Computed values

According to r2SCAN on HSE06 geometries, a defect pair of lutetium incorporated on the hafnium sublattice and sulfur incorporated on the oxygen sublattice in monoclinic hafnium oxide in #14 (charge 0, spin 1/2, on the O site with 3 Hf at a mean 2.08 Å, about C1 symmetry, nucleus: Hf with 6 O at 2.07 to 2.19 Å and 1 S at 2.46 Å, 2.46 Å from the atom with the most spin) (remark: this charge is never the stable one; the isotropic part lacks core polarization) has a ¹⁷⁷Hf isotropic hyperfine parameter a<sub>iso</sub> of -16.6 MHz and a ¹⁷⁷Hf anisotropic hyperfine parameter b (A∥ = a + 2b) of -0.85 MHz. At the PBEsol on HSE06 geometries level, a defect pair of tantalum incorporated on the hafnium sublattice and yttrium incorporated on the zirconium sublattice in HZO in #7 (polar orthorhombic phase, Hf and Zr in alternate (001) planes, charge +1, spin 1/2, about C1 symmetry, nucleus: Hf with 7 O at 2.05 to 2.21 Å, 2.16 Å from the atom with the most spin) (remark: a lower, rearranged state exists; the isotropic part lacks core polarization) shows a ¹⁷⁷Hf isotropic hyperfine parameter a<sub>iso</sub> of -15.2 MHz and a ¹⁷⁷Hf anisotropic hyperfine parameter b (A∥ = a + 2b) of 0.40 MHz.